We ran RPBE on rescaled r2SCAN geometries on Al on one Ir site paired with F displaced from the center of a second, vacant Ir site in Ir (Fm-3m, #225) (periodic simulation cell of 108 sites) (remark: the same calculation in r2SCAN missed its lab check on indium's pairs in Cu and Ag; may include binding to the vacancy beside F) and found that its maximum binding energy among the configurations examined (attraction positive) is 0.912 eV.
We ran LAK on r2SCAN geometries on an O atom (bonded to 2 In and 1 Zn; 2.89 Å from the defect) at an O vacancy holding two H (charge +2; as one H on metal and a hydroxyl; the missing O was bonded to 4 In; nearest metals In at 1.9 Å, In at 2.4 Å, In at 2.5 Å, In at 2.9 Å and Zn at 3.5 Å) in In-Zn-O in the amorphous phase (In:Zn at. ratio 2:1) (remark: such values missed their lab check; a learned potential made the glass) and found that its ¹⁷O QCC (C_Q) is 4.18 MHz.
We ran HISS on interstitial-type O defect near the boundary of non-crystalline Al2O3 on non-crystalline InGaZn4O7 (0.1 Å from interface 1 on the amorphous Al2O3 side, bonded to 2 O when charged +2 and to 2 Al + 3 Zn when charged -2, EF at the valence-band top of amorphous InGaZn4O7, relative to molecular O2) (remark: one site in one model; not converged with the cell's size; its depth differs with its charge; not checked against measurements) and found that its defect formation energy in charge state +2 is -1.86 eV.
When the etch step *GaF3 + HCl(g) → *GaF3-Cl + H (on 1 O), where Cl is shared with Ga (HCl splitting its H-Cl bond) on fluorinated β-Ga2O3(010) with 2.9 terminal and 8.7 bridging F per nm² (in-plane cell area of 1.37 nm²) is calculated with r2SCAN+rVV10 (remark: other bonds change too; the product isn't quite the equation's; the surface is metastable, as it has a lower form), the zero-point energy difference, product minus isolated reactants is 0.17 eV.
We ran ωB97M-V/C-PCM//B3LYP-D4 on the aqueous Si(OH)3-CH2Si(OH)3 + H3O⁺ acid hydrolysis reaction (Si–C cleavage, cluster model of SiC or SiCO) (dissociative route in 1 M etchant with 3 extra explicit solvent waters) (remark: this method missed its lab check; no saddle was found, so a constrained structure stands in for it; probably too high, as the hydronium must stay beside the bond) and found that its free energy of the third transition state (Si–O bond forming, hydrogen transfer) with respect to the isolated reactants at 25 °C is 147.7 kJ/mol.
We ran r2SCAN with HSE06 band edges on scandium-site cerium in cubic Sc2O3 (Ia-3, #206) (lattice site of multiplicity 8 and Wyckoff letter a, bonded to 6 O, bond lengths averaging 2.12 Å) (remark: such peaks were too low in GaN; not checked against measurements) and found that its peak emission energy Eem for hole capture at charge 0 (if radiative) is 2.66 eV.
We ran HSE06 on oxygen-site nitrogen in hexagonal La2O3 (N↑ − N↓ equivalent to 0 μB at q = +7 and 1 μB at q = +6, higher-lying local minimum at q = +6) (remark: it has rearranged away from the named sites; one charge is never the lowest (negative U); an unsure charge correction) and found that its generalised configuration coordinate offset ΔQ between the +7 and +6 charge states is 5.99 amu^½ Å and its ΔR_max between charge states +7 and +6 is 0.31 angstrom.
When Ge–Si bond oxidation in GeH2(SiH3)-SiH3 (SiGe cluster model) by aqueous H2O2 (microsolvated by 6 additional H2O, c(etchant) = 1 mol/L, oxidation in multiple steps) is calculated with ωB97M-V/SMD//B3LYP-D4 (remark: this method missed its lab check), the free energy of the pre-reaction complex with respect to the isolated reactants at 25 °C is 27.2 kJ/mol, the ΔG‡(TS1) vs. separated reactants (Si–O formation, 25 °C) is 96.7 kJ/mol, the Gibbs free energy of the first intermediate (bond intact) relative to the separated reactants at 25 °C is 90.8 kJ/mol, the ΔG_TS2 relative to the free reactants (Ge-Si breaking, T = 25 °C) is 124.8 kJ/mol, the free-energy change at 25 °C from the separated reactants to the second intermediate (in which the bond is broken and the site left vacant) is 99.0 kJ/mol and the Gibbs energy of the third transition state relative to the separated reactants (Ge-O forms, O-O breaks and H transfer, 25 °C) is 124.8 kJ/mol.
When interstitial-type H defect near the boundary of non-crystalline HfO2 on non-crystalline SiO2 (1.8 Å from interface 1 in a-HfO2, bonded to 1 O for q = +1 and to 2 Hf for q = -1, EF at the VBM of a-HfO2, relative to H2 molecules) is calculated with r²SCAN (remark: one site in one model; not checked against measurements), the defect formation energy in charge state -1 is 3.81 eV.
When a vacant N site near the interface of SiO2 on both polar faces of GaN (3.9 Å deep in GaN, interface 1, Ga-face (0001) GaN/SiO2) is calculated with HISS (remark: one site in one model; shallow levels aren't counted), the equilibrium trap charge state with the Fermi level at Ev of GaN is 3 e and the charge state with the lowest formation energy for EF at the CBM of GaN is -1 e.
When Sn-substituted GaP (F-43m, 1.56% Sn occupancy on the Ga site, 3.9×10²⁰ cm⁻³) (neutral dopants on a regular lattice, r2SCAN cell of the dopant-free crystal, SOC off) is calculated with LAK on r2SCAN geometries (remark: the same calculation in HSE06 missed its lab check; the sampled k-points may miss some valleys), the electron optical effective mass (undoped host, same electron concentration, jellium background) is 0.401 m0 and the bare free-carrier plasmon energy of the impurity-free host with the same number of added electrons in jellium is 1.15 eV.
When Mo((CH3)3CN)2(N(CH3)2)2 adsorbed on Mo(321) precovered with 7.8 O per nm² (A = 1.67 nm²) is calculated with optB88-vdW//rev-vdW-DF2 (remark: the same calculation in rev-vdW-DF2 missed its lab check on clean surfaces; the layer rearranges into a higher form than its reference, and a lower one may exist; it may split as it lands), the adsorption energy ΔE_ads (exothermic negative) is -2.96 eV.
When a single P adatom on monolayer 1T-PtSe2 is calculated with r2SCAN+rVV10, the nearest-neighbor Se distance at the saddle point of the minimum-barrier hop is 2.29 angstrom, the height above the topmost atom of the clean surface at the saddle point of the lowest-barrier hop is 1.52 angstrom, the QTAIM (Bader) charge at the saddle point of the lowest-barrier hop is 0.14 e and the unsigned Hirshfeld spin moment of the adatom in the transition state for the easiest hop is 0.23 μ_B.
We ran r2SCAN+rVV10 on C (P63/mmc, #194) (graphitic phase, under uniaxial tensile stress along [0001]) and found that its gap between the layers (at 12.5% tensile strain) is 3.750 Å, its gap between the layers (at 15% tensile strain) is 3.833 Å, its gap between the layers (at 17.5% tensile strain) is 3.917 Å, its gap between the layers (at 20% tensile strain) is 4.000 Å and its gap between the layers (at 22.5% tensile strain) is 4.083 Å.
We ran r²SCAN on MgZnO2 (Pmc21) with Nb replacing 6.25% of the Zn atoms, i.e. 1.3×10²¹ Nb atoms per cm³ (ordered alloy, periodically repeated neutral dopants, lattice constants fixed at the undoped r2SCAN values, no SOC) (remark: not checked against measurements) and found that its lowest maj.-spin Nb d-level centroid in the CB, E − E_VBM is 3.11 eV, its lower edge of the lowest majority-spin Nb d band in the conduction band relative to the VBM is 3.10 eV, its top of the lowest niobium d level, majority spin, in the conduction band, above the valence band edge is 3.12 eV, its occupation of the lowest majority-spin Nb d state in the CB is 100 % and its localisation on the Nb atom of the lowest majority-spin Nb d band in the conduction band is 80 %.
When Cd on Ga's site next to Te on P's site in zinc-blende GaP (F-43m) (charge 0, atom: Te with 3 Ga at 2.60 Å and 1 Cd at 2.78 Å, part of the defect) is calculated with r2SCAN ΔSCF (remark: such values missed their lab check, which had only other elements; one k-point can split like atoms by about 0.3 eV), the Te 3d core-level binding energy shift relative to substitutional Te on the P site in charge state +1 is -0.58 eV, the Te 3d BE shift due to initial-state effects, relative to the Te-on-P defect at q = +1 is -0.61 eV and the final-state contribution to the Te 3d core-level shift relative to Te on the P site in charge state +1 is 0.03 eV.